crystal; system; functional; central atom–ligand distance d(Cu–N) [Å]; central atom–ligand distance d(Cu–C) [Å]; C-Cu-N bond angle [degrees]; ∠N–Cu–N [degrees]
gaseous Cu(nacnac)(CNMe)⁺; doublet, cation of: (N,N'-dimethyl-2,4-pentanediiminato)(methyl isocyanide)copper; ωB97X-D3(BJ); 2.009; 1.887; 132; 97